First-principles data

- Ta₄VS₈ [#8]: AM05 (remark: doubtful: it includes the strain energy of another functional's geometry) E_f -1.02 eV per atom
- Y₂SiGeO₇ [#78]: r2SCAN meta-GGA hole eff. mass (directional harmonic avg.) 5.752 m_0, polycrystalline shear modulus in the Voigt-Reuss-Hill approximation 64.07 GPa, VRH-averaged elastic modulus E 168.4 GPa, ΔE_mix vs. P43212 Y₂Ge₂O₇ and P43212 Y₂Si₂O₇ 1.056 meV per atom, Poisson's ratio (Hill) 0.314, longitudinal sound speed in the polycrystalline material 7.111 km s⁻¹
- MnPbTeO6 [P312]: mBEEF (remark: not the ground state) calculated maximum gap around the Fermi energy 1.625 eV, calculated HOMO-LUMO gap 1.625 eV
- CaPdAgZn [#160]: r2SCAN meta-GGA cell parameter a 4.430 Å, unit-cell edge length c 14.64 Å
- NbMo6 [R-3], (10-10) surface, 6.8 Å film: DFT (PBEsol) average DOS within approximately ±0.2 eV of the Fermi level 1.072 states/eV per atom
- NiS₆F₂ [#12], Pd-on-Ni substitution, 1 in every 4 substituted: rVV10 (remark: not the ground state) average of the 6 shortest interatomic distances from the doping site 2.805 Å, relative variation of the volume per atom 4.490 %
- ordered Al₂Se₂.₅S₀.₅ [#8]: PET-OMat-S+D3(BJ) (machine-learned potential) E_f -0.87 eV per atom
- ordered In₀.₅Ga₀.₅S [#11], (010) facet, 7.3 Å thick: vdW-DF3-opt1 E_vac − E_CBM 3.76 eV